DFT results

According to r2SCAN+rVV10, Hf0.5Zr0.5O2 (polar orthorhombic Pca2₁) doped with Cr on 6.25% of the cation sublattice and charge-balanced by vacancies on 1.56% of O sites (zero pressure, one Hf15Zr15Cr2O63 SQS) has a Cr effective coordination number of 5.4, a mean bond length at Cr sites of 2.002 Å, a Hf effective coordination number of 6.6, a mean bond length at Hf sites of 2.125 Å, a Zr effective coordination number of 6.6 and a mean bond length at Zr sites of 2.139 Å.
At the r2SCAN+rVV10 level, ZrO2 (polar orthorhombic Pca2₁) doped with Cr on 12.5% of the cation sublattice and charge-balanced by vacancies on 3.12% of O sites (zero pressure, one Zr28Cr4O62 SQS) shows a Cr effective coordination number of 5.8, a mean bond length at Cr sites of 2.012 Å, a Zr effective coordination number of 6.5, a mean bond length at Zr sites of 2.133 Å, an O effective coordination number of 3.3 and a mean bond length at O sites of 2.117 Å.
At the r2SCAN+rVV10 level, tetragonal (P42/nmc) HfO2 with Cr on 12.5% of the cation sites and compensating vacancies on 3.12% of the O sites (stress-free, one quasi-random Hf28Cr4O62 cell) (remark: the tetragonal cell is distorted, and is tetragonal only on average) shows a Cr effective coordination number of 5.2, a mean bond length at Cr sites of 1.981 Å, a Hf effective coordination number of 6.5, a mean bond length at Hf sites of 2.124 Å, an O effective coordination number of 3.3 and a mean bond length at O sites of 2.109 Å.
According to r2SCAN+rVV10, ZrO2 (polar orthorhombic Pca2₁) doped with Cr on 6.25% of the cation sublattice and charge-balanced by vacancies on 1.56% of O sites (zero pressure, one Zr30Cr2O63 SQS) has a Cr effective coordination number of 5.4, a mean bond length at Cr sites of 2.004 Å, a Zr effective coordination number of 6.6, a mean bond length at Zr sites of 2.139 Å, an O effective coordination number of 3.4 and a mean bond length at O sites of 2.131 Å.